First-principles data

r2SCAN-D4//ωB97X-D3(BJ) predicts that the gas-phase proton-transfer reaction WO(CH3O)3Cl + CH3OH → WO(CH3O)4 + HCl (remark: the same calculation in ωB97M-V missed its lab check on transition metals' reaction enthalpies) has an enthalpy of reaction at 298 K of 20.7 kJ mol⁻¹. r2SCAN ΔSCF on HSE06 geometries gives a Ga atom (bonded to 3 N at 1.96 to 2.06 Å and 1 Ga at 2.76 Å; 2.3 Å from the defect's centre; 0.9 Å into the GaN from the interface at the Ga face (0001) of GaN) at an N vacancy with added F (charge 0; 2.2 Å into the GaN from the interface at the Ga face (0001) of GaN) in a stack of Al0.25Ga0.75N coherently grown on (0001)-oriented GaN (remark: atoms' shifts narrowly missed their lab check; one small model of the interface; the alloy is an ordered stand-in) a Ga 2p binding energy shift referenced to the average in the interior of defect-free GaN of -0.26 eV. ωB97M-V/SMD//B3LYP-D4 with no outer waters predicts that [Ca(C3H2O4)(OH)(H2O)5]- (solvent: water) (capped trigonal prismatic, singlet, ligand bound by 1 carboxyl O; ligand, in any protonation state: malonate) has a HOMO energy of -9.590 eV, an orbital energy of the possibly diffuse LUMO of 0.618 eV, a ΔG_solv (implicit solvent) of -337.0 kJ mol⁻¹ and a μ (center-of-mass origin) of 14.57 D. RPBE//rev-vdW-DF2 gives the elementary step Mo((CH3)3CN)2Cl2* → Mo((CH3)3CN)Cl2* + (CH3)3CN* on an B-precovered (24.0 nm⁻²) Mo(110) slab (surface cell area 1.75 nm²) (remark: the barrier may be far too high, as the path may not begin at the reactant's lowest pose; the search may have missed a lower arrangement of the layer; the clean surface was searched harder than the layer) a transition-state destabilization relative to the clean surface, both energies referenced to the gas (positive = less stable) of 2.65 eV. ωB97M-V/SMD//B3LYP-D4 predicts that Si–N bond cleavage in the silicon nitride cluster model Si(NH2)(OH)2-N(SiH3)2 by two HF molecules in aqueous solution (3 more waters included explicitly, 1 mol dm⁻³ etchant with its components already associated, proceeds associatively) (remark: this method missed its lab check) has a third-intermediate (adduct) electronic energy relative to the reactants at infinite separation of -129.5 kJ mol⁻¹, a TS4 (3-fold H transfer) ΔEel vs. infinitely separated reactants of -89.4 kJ mol⁻¹, an electronic energy of the adduct formed as the fourth intermediate, taking the reactants at infinite separation as zero of -147.7 kJ mol⁻¹, a relative electronic energy of the Si–N bond-breaking transition state TS5 (separated reactants as zero) of -120.7 kJ mol⁻¹ and an electronic energy of the post-reaction complex with respect to the separated reactants of -172.7 kJ mol⁻¹. DD-PBE0 on HSE06 geometries gives the point defect Li(Al) in wurtzite AlN (P6_3mc) (charge -1, spin 1/2, about C3v symmetry, nucleus: Al with 4 N at 1.85 to 1.91 Å, 4.92 Å from the atom with the most spin, mean of 3 alike) an e²qQ/h of ²⁷Al of -4.13 MHz and a spin density integrated over the atom's Voronoi cell of 0.002 electrons. BEEF-vdW on rev-vdW-DF2 geometries gives an ordered monolayer of the alcohol C18H38O (R-OH → RO* + H*, R = octadecyl, H* on a surface anion) on bare (001)-oriented monoclinic ZrO2 surface (remark: this kind of calculation missed its lab check) an energetically most favourable coverage on a per-molecule basis, of 2.48 and 3.73 of 2.48 molecules/nm². r2SCAN+rVV10 gives the etch step (*O)SiF3 + *Si-F → *O-*Si + SiF4(g) (SiF4 leaving, with a neighbour's F; once the site has reacted with 1 HF) on α-quartz SiO2(0001) with 9.7 F per nm² (1.44 nm² cell) (remark: one edge is a state of the slab's back) an energy of the highest occupied state of the initial slab, referenced to vacuum of -9.24 eV, a slab LUMO energy vs. vacuum before the reaction step of -2.67 eV and an E_HOMO − E_vac of the slab (after the step, any gaseous product desorbed) of -9.01 eV.